1. interstitial O near the interface of amorphous HfO2 on amorphous InGaZnO4, 0.7 Å into the amorphous InGaZnO4 from interface 2, bonded to 1 Hf + 1 In + 1 O at charge +1, bonded to 2 Hf + 1 In at charge -2: HSE (remark: one site in one model; a metastable level; the glass itself may hold the carrier; the defect moves or rebonds away from this site; this method missed its lab check; includes rebonding) vertical level above valence band of amorphous InGaZnO4 (charge -2 to -1) 0.87 eV, relaxation energy after the vertical transition (charge -2 to -1) 1.29 eV, mass-weighted displacement ΔQ between the charge states (-1/-2) 8.0 amu^½ Å